DFT results

Si in Fd3̄m, Re substituting for Si at an undissociated 60° dislocation, Burgers vector 1/2⟨110⟩, line along ⟨110⟩, glide plane (111), core structure: glide set, with a 5/7 ring and its core atoms paired along the line, one defect per 15.4 Å of line by HSE06 on r2SCAN geometries (remark: not checked against measurements) => most stable charge state (at the core, Fermi level at mid-gap) -1 e, most stable charge state (in the bulk, Fermi level at mid-gap) -1 e, transition level above the bulk valence band (0/-1, at the core) 0.47 eV, transition level above the bulk valence band (0/-1, in the bulk) 0.48 eV
titanium interstitial in amorphous La₂O₃, Fermi level at the middle of the band gap by HSE06 on r2SCAN geometries (remark: not checked against measurements; a learned potential made the glass; this method may prefer other sites) => most stable charge state 4 e
an extra Sr atom in amorphous Ta2O5, Fermi level at mid-gap by DD-PBE0 on r2SCAN geometries (remark: not checked against measurements; a learned potential made the glass) => most stable charge state 2 e
GaAs in F4̄3m, F interstitial at the As-core Lomer dislocation, Burgers vector 1/2⟨110⟩, line along ⟨110⟩, glide plane (001), core structure: 5/7 ring, one defect per 16.0 Å of line by HSE06 on r2SCAN geometries (remark: not checked against measurements; the crystal between the cell's cores is strongly sheared) => most stable charge state (at the core, Fermi level 47% of the way up the gap) -1 e, most stable charge state (in the bulk, Fermi level 47% of the way up the gap) -1 e, transition level above the bulk valence band (+1/-1, in the bulk) 0.23 eV
added tungsten atom in borosilicate glass with B:Si = 4:15, Fermi level at the middle of the band gap by r2SCAN (remark: not checked against measurements; the glass is a bond-switching model; no lower charge was tried) => most stable charge state 0.00 e
GaP in F4̄3m, Cu_Ga at the Ga core of the 30° Shockley partial dislocation, Burgers vector 1/6⟨112⟩, line along ⟨110⟩, glide plane (111), core structure: glide set, with its core atoms paired along the line, one defect per 15.4 Å of line by HSE06 on r2SCAN geometries (remark: not checked against measurements) => most stable charge state (at the core, Fermi level at mid-gap) 0.00 e, most stable charge state (in the bulk, Fermi level at mid-gap) -2 e, transition level above the bulk valence band (0/-2, at the core) 1.64 eV, transition level above the bulk valence band (0/-1, in the bulk) 0.22 eV, transition level above the bulk valence band (-1/-2, in the bulk) 0.80 eV
interstitial metal atom, Pd, in a-SiN:H with hydrogen concentration of 20 at.%, Fermi level at the middle of the band gap by DD-PBE0 on r2SCAN geometries (remark: not checked against measurements; the glass is a bond-switching model; the guest binds to a flaw of the glass in some cells) => most stable charge state 0.00 e
an extra Ge atom in silicon-rich hydrogenated amorphous silicon nitride (SiN:H) with 13% H, Fermi level at mid-gap by HSE06 on r2SCAN geometries (remark: not checked against measurements; the glass is a bond-switching model; no lower charge was tried) => most stable charge state 0.00 e
calcium interstitial in amorphous Ta₃N₅, Fermi level at the middle of the band gap by r2SCAN (remark: not checked against measurements; a learned potential made the glass) => most stable charge state 2 e
magnesium interstitial in amorphous Na₂Si₂O₅, Fermi level at the middle of the band gap by DD-PBE0 on r2SCAN geometries (remark: not checked against measurements; a learned potential made the glass) => most stable charge state 2 e
rhodium interstitial in amorphous GeSe₂, Fermi level at the middle of the band gap by HSE06 on r2SCAN geometries (remark: not checked against measurements; a learned potential made the glass; the guest binds to a flaw of the glass in some cells) => most stable charge state 1 e
an extra Cd atom in amorphous Si3N4, Fermi level at mid-gap by r2SCAN (remark: not checked against measurements; a learned potential made the glass; no lower charge was tried; the guest binds to a flaw of the glass in some cells) => most stable charge state 0.00 e
a-C:H (36% H) containing one added Ni atom, Fermi level at the middle of the band gap by DD-PBE0 on r2SCAN geometries (remark: not checked against measurements; the glass is a bond-switching model) => most stable charge state 0.00 e
GaN in P63mc, Cr on Ga's site at the perfect basal screw dislocation, Burgers vector 1/3⟨11-20⟩, line along ⟨11-20⟩, core structure: shuffle set, in the middle of a six-membered ring, one defect per 12.7 Å of line by HSE06 on r2SCAN geometries (remark: not checked against measurements) => most stable charge state (at the core, Fermi level at mid-gap) 0.00 e, most stable charge state (in the bulk, Fermi level at mid-gap) 1 e, transition level above the bulk valence band (+1/0, at the core) 1.25 eV, transition level above the bulk valence band (0/-1, at the core) 2.48 eV, transition level above the bulk valence band (+1/0, in the bulk) 2.01 eV, transition level above the bulk valence band (0/-1, in the bulk) 3.05 eV
germanium interstitial in amorphous Si₂N₂O, Fermi level at the middle of the band gap by PBEsol on r2SCAN geometries (remark: not checked against measurements; a learned potential made the glass; no lower charge was tried; the guest binds to a flaw of the glass in some cells) => most stable charge state 0.00 e
gold interstitial in amorphous Si₃N₄, Fermi level at the middle of the band gap by HSE06 on r2SCAN geometries (remark: not checked against measurements; a learned potential made the glass; no lower charge was tried; the guest binds to a flaw of the glass in some cells) => most stable charge state 1 e
interstitial metal atom, Mn, in a-SiN:H with hydrogen concentration of 20 at.%, Fermi level at the middle of the band gap by DD-PBE0 on r2SCAN geometries (remark: not checked against measurements; the glass is a bond-switching model; no lower charge was tried; the guest binds to a flaw of the glass in some cells) => most stable charge state 0.00 e
strontium interstitial in amorphous Si₂N₂O, Fermi level at the middle of the band gap by r2SCAN (remark: not checked against measurements; a learned potential made the glass; no lower charge was tried; the guest binds to a flaw of the glass in some cells) => most stable charge state 0.00 e
SiC in F4̄3m, Si-site V at the 30° C-core Shockley partial, Burgers vector 1/6⟨112⟩, line along ⟨110⟩, glide plane (111), core structure: glide set, with its core atoms paired along the line, one defect per 12.3 Å of line by HSE06 on r2SCAN geometries (remark: not checked against measurements) => most stable charge state (at the core, Fermi level at mid-gap) 0.00 e, most stable charge state (in the bulk, Fermi level at mid-gap) 1 e, transition level above the bulk valence band (+1/0, at the core) 0.79 eV, transition level above the bulk valence band (0/-1, at the core) 1.93 eV, transition level above the bulk valence band (+1/0, in the bulk) 1.16 eV, transition level above the bulk valence band (0/-1, in the bulk) 2.08 eV
an extra La atom in amorphous MgAl2O4, Fermi level at mid-gap by PBEsol on r2SCAN geometries (remark: not checked against measurements; a learned potential made the glass) => most stable charge state 3 e
titanium interstitial in amorphous Ga₂O₃, Fermi level at the middle of the band gap by r2SCAN (remark: not checked against measurements; a learned potential made the glass) => most stable charge state 4 e